DFT results

Task: estimate the ωB97M-V/SMD//B3LYP-D4 result for TS1 for Si-Ge cleavage of SiH2(GeH3)-GeH3 (SiGe cluster model) by aqueous F⁻ (2 further explicit waters, etchant at 1 mol/L, associative path; at this point: Si-F forms).
Answer: Si-Ge Wiberg bond order (bond to the leaving group) 0.98, intrinsic atomic orbital charge on the central Si 0.42 e, intrinsic atomic orbital charge on the leaving Ge 0.22 e and Si-F Wiberg bond order (forming bond) 0.11

Q: What does ωB97M-V/SMD//B3LYP-D4 give for TS1 (aqueous Si–Ge cleavage by OH⁻, Si(GeH3)(SiH3)(OH)-GeH3 cluster model of SiGe) (3 further explicit waters, etchant at 1 mol/L, associative path; at this point: Si-O forms)?
A: The Si-Ge Wiberg bond order (bond to the leaving group) is 0.94, the intrinsic atomic orbital charge on the central Si is 0.67 e, the intrinsic atomic orbital charge on the leaving Ge is 0.20 e and the Si-O Wiberg bond order (forming bond) is 0.16.